First-principles data

1. ordered Hf0.5Zr0.5Si2 (space group Pmma), +0.5% isotropic strain within the (010) plane: DFT-PBE distance from silicon to the furthest atom in its first coordination sphere 2.990 Å, out-of-plane strain normal to (010) -0.355 %
2. NaSi2N3 (space group Cmc21), ε_[010] = -0.8%, uniaxial: DFT-PBEsol distance from silicon to the furthest atom in its first coordination sphere 1.766 Å, average Poisson strain 0.186 %
3. Si2CGe (space group Pm), at 1.5 GPa: DFT-PBEsol distance from silicon to the furthest atom in its first coordination sphere 2.373 Å, volumetric change -1.194 %
4. PtPdSi2 (space group Pmn21), -2% isotropic strain within the (001) plane: DFT-PBE distance from silicon to the furthest atom in its first coordination sphere 2.789 Å, out-of-plane strain normal to (001) 2.187 %